Simulation summary

| formula | symmetry | functional | result |
|---|---|---|---|
| La3Pt4Zn4 | Immm | r2SCAN meta-GGA | interband ε2 (0.5 eV) 68; interband ε2 (0.75 eV) 60; interband ε2 (1 eV) 43; interband ε2 (1.25 eV) 29; interband ε2 (1.5 eV) 23; interband ε2 (2 eV) 17 |
| NaTl2MoCl6 | R-3m | r2SCAN+U+rVV10 | largest spin moment within a sphere 2.14 μB |
| Hf2S | P-3m1 | r2SCAN meta-GGA | quadrupole coupling size (S) 0.913 MHz; highest NQR line (S) 0.456 MHz |
| KTlFeBr5 | C2/c | r2SCAN+U+rVV10 | electron mass (at 3° from a) 22 m_e; electron mass (at 3° from the normal to the ab plane) 30 m_e; electron mass (along b) 31 m_e |